Computed values

formula & case & functional & remark & result \\
\hline
interstitial Sn in amorphous TiB2 & relaxed from the largest voids, mean over sites & r2SCAN & this method missed its lab check; a learned potential made the glass; the glass settled further at some sites; single hops understate the barrier to diffusion & lowest barrier for a single hop 3.11 eV \\
CHNH* → HCN* + H* on θ-CuAl2(101) (Al/Cu-terminated) & - & rev-vdW-DF2 & this method missed its lab check & barrier height from the adsorbed reactant to the transition state 1.32 eV \\
amorphous Si3N4 with 4.3 F and 4.3 NH per nm² & band of the N-H stretch of hydrogen-bonded NH bonded to two Si (2 modes per cell), 1.2 nm² cell & r2SCAN+rVV10 & one small patch, and a learned potential made the glass & mean internuclear distance r of the bonds taking part in the stretch 1.014 Å; bond-projected interatomic force constant in Cartesian coordinates 41.3 eV/Å²; hydrogen-to-fluorine distance in the hydrogen bond 2.19 Å \\
Ru-substituting Sn at the [001] symmetric tilt Σ5 (310) grain boundary in CsCl-type RuAl & one solute atom per 0.84 nm² & PBEsol & not checked against measurements & minimum segregation energy over all sites, relative to a substitutional site in bulk RuAl (negative if bound) -0.97 eV \\
reaction Rh(EtCp)(cod)* → Rh(cyclo[C(CHCH3)CHCHCHCH])(cod)* + H* on Rh(211) precovered with 7.9 NH per nm² & 1.78 nm² cell, cod: 1,5-cyclooctadiene & RPBE//rev-vdW-DF2 & it binds differently on the clean surface & ΔE_a,app (covered − clean), with gas-phase reference states 0.17 eV \\
monoclinic ZrO2 & F–Nb complex (F(O)–Nb(Zr)), in its lowest form at each charge & HSE06 & not checked against measurements & (0/+1) defect level above the top of the valence band 4.13 eV; d(E_T − E_V)/dp, +1/0 level 17 meV/GPa; pressure coefficient of the depth of the (+1/0) charge transition level below the conduction band edge -21 meV/GPa \\
amorphous InGaZnO4 (cooled at 3 K/ps) & O atom (bonded to 2 Ga and 1 Zn at 1.86 to 1.93 Å), defect-free, quenched sample 6 & HSE06 on r2SCAN geometries & such values missed their lab check; a learned potential made the glass & nuclear quadrupole coupling constant C_Q of ¹⁷O 5.40 MHz \\
(101)-oriented alpha-cristobalite SiO2 with 4.9 Q3 Si-OH surface sites per nm² & band of the C-H stretch of CH bonded to two C and Ru (the lower in wavenumber of 2 such; 3 modes per cell) at the reacting site after the step Ru(chd)(CO)3 → Ru(chd)(CO)2* + CO (chd = 1,3-cyclohexadiene), 1.6 nm² cell & rev-vdW-DF2 & such values missed their lab check in r2SCAN+rVV10; the product may have lower forms & harmonic freq. (intensity-weighted avg.) 3041 1/cm \\